First-principles data

Compound & Symmetry & System & Functional & Calculated band gap [eV] & experiment \\
\hline
tetragonal BaO2 & No. 139 & - & rSCAN & 2.56 & - \\
monoclinic PtNiLa2Ge4 & No. 12 & 2 + 2 superlattice & HSE06 hybrid DFT & 0.00 & - \\
trigonal PbSnTe2 & No. 164 & 3 + 3 superlattice & HSE06 hybrid DFT & 0.00 & - \\
YGe2 & P6/mmm & - & HSE06 hybrid DFT & 0.00 & YGe2 (phase not stated): band gap 0 eV (a metal, no gap) \\